Calculated properties

We ran hybrid DFT (HSE06) on nitrogen vacancy near the SiO2/GaN(1-100) interface (1.7 Å into the GaN from interface 1, at a site bonded to 4 Ga) (remark: one site in one model; the defect moves or rebonds away from this site; includes a wider rearrangement of the stack; its rebonding leaves an atom further out short of a bond; this method missed its lab check; includes rebonding) and found that its vertical level above valence band of GaN (charge +3 to +2) is 2.32 eV, its relaxation energy after the vertical transition (charge +3 to +2) is 2.28 eV and its mass-weighted displacement ΔQ between the charge states (+3/+2) is 11.8 amu^½ Å. We ran hybrid DFT (HSE06) on a Ga vacancy near the interface of pseudomorphic Al0.5Ga0.5N on GaN(0001) (3.5 Å into the Al0.5Ga0.5N from interface 2, the N face, (000-1), of GaN against Al0.5Ga0.5N, at a site bonded to 4 N) (remark: one site in one model; this method missed its lab check) and found that its vertical level above valence band of GaN (charge -1 to -2) is 2.27 eV, its relaxation energy after the vertical transition (charge -1 to -2) is 0.61 eV, its vertical level above valence band of GaN (charge -2 to -1) is 1.10 eV, its relaxation energy after the vertical transition (charge -2 to -1) is 0.56 eV and its mass-weighted displacement ΔQ between the charge states (-1/-2) is 1.5 amu^½ Å. We ran hybrid DFT (HSE06) on interstitial O near the interface of Al2SiO5 on GaN(0001) (1.3 Å into the amorphous Al2SiO5 from interface 2, the N face, (000-1), of GaN against Al2SiO5, bonded to 2 Al + 1 Si at charge +2, bonded to 3 Al at charge -2) (remark: one site in one model; one charge is only metastable; the glass itself may hold the carrier; the defect moves or rebonds away from this site; this method missed its lab check) and found that its vertical level above valence band of GaN (charge +2 to +1) is 0.83 eV, its relaxation energy after the vertical transition (charge +2 to +1) is 1.41 eV and its mass-weighted displacement ΔQ between the charge states (+2/+1) is 3.2 amu^½ Å. When the N_O centre near the interface of Al2O3-capped GaN(0001) (1.8 Å into the amorphous Al2O3 from interface 2, the N face, (000-1), of GaN against Al2O3, at a site bonded to 3 Al) is calculated with hybrid DFT (HSE06) (remark: one site in one model; one charge is only metastable; the glass itself may hold the carrier; a lower electronic state wasn't relaxed; includes a wider rearrangement of the stack; this method missed its lab check; includes rebonding), the vertical level above valence band of GaN (charge +3 to +2) is 1.41 eV, the relaxation energy after the vertical transition (charge +3 to +2) is 1.80 eV and the mass-weighted displacement ΔQ between the charge states (+3/+2) is 6.2 amu^½ Å. When oxygen vacancy near the HfO2/GaN(0001) interface (0.8 Å into the amorphous HfO2 from interface 1, the Ga face, (0001), of GaN against HfO2, at a site bonded to 1 Ga + 2 Hf) is calculated with hybrid DFT (HSE06) (remark: one site in one model; one charge is only metastable; this method missed its lab check; includes rebonding), the vertical level above valence band of GaN (charge -2 to -1) is 3.58 eV, the relaxation energy after the vertical transition (charge -2 to -1) is 0.66 eV and the mass-weighted displacement ΔQ between the charge states (-1/-2) is 6.6 amu^½ Å. When gallium vacancy near the heterointerface of pseudomorphic Al0.25Ga0.75N grown on GaN(0001) (6.2 Å into the GaN from interface 1, the Ga face, (0001), of GaN against Al0.25Ga0.75N, at a site bonded to 4 N) is calculated with hybrid DFT (HSE06) (remark: one site in one model; this method missed its lab check), the vertical level above valence band of GaN (charge -1 to -2) is 2.42 eV, the relaxation energy after the vertical transition (charge -1 to -2) is 0.60 eV, the vertical level above valence band of GaN (charge -2 to -1) is 1.28 eV, the relaxation energy after the vertical transition (charge -2 to -1) is 0.54 eV and the mass-weighted displacement ΔQ between the charge states (-1/-2) is 1.8 amu^½ Å.